Simulation summary

Compound & Space group & Case & Functional & Remark & Result & experiment \\
\hline
Ag-Pd-Al compound AgPdAl$_2$ & Fm$\bar{3}$m, #225 & at the lattice parameters of LiPdAl$_2$ & revPBE & - & lowest optical phonon at the zone centre (negative if imaginary) 128.5 cm⁻¹ & - \\
perovskite NaMoO$_3$ & - & - & LDA & doubtful & density of states within about 0.2 eV of the Fermi level 0.200 states/eV per atom & - \\
MnFe2 & P-3m1 & -1.5% biaxial strain in the (10-10) plane & PBE & - & density of states within about 0.2 eV of the Fermi level 1.186 states/eV per atom; mean Fermi velocity 2.856 10⁵ m/s; spin polarisation near the Fermi level 49.02 %; largest spin moment on one atom 2.079 μB; energy relative to the unstrained cell 6.765 meV/atom; mean in-plane stress, positive in tension -6.298 GPa & - \\
ZrCrN2 & P4/mmm & - & HSE06 & - & net moment 0.7 μB per atom & - \\
VCo$_2$PdSi$_2$ (vanadium cobalt palladium silicide) & P2$_1$/m, #11 & - & PBEsol & - & volume 12 Å³ per atom & - \\
Nb & - & - & r²SCAN & - & bulk modulus 175 GPa & bulk modulus = 170.3 GPa (bcc, polycrystal, 298 K) \\
Cl3 Cs2 I3 Pb1 & R3m, #160 & - & PBEsol & - & energy of formation -1.2 eV per atom & - \\
PdSe & P42/m & - & PBEsol & - & lattice constant a 6.715 Å; lattice constant c 6.915 Å; density 7.898 g/cm³; mean distance to the nearest neighbour 2.433 Å & a = 6.73, c = 6.91 Å (B34), density = 7.8 g/cm³ \\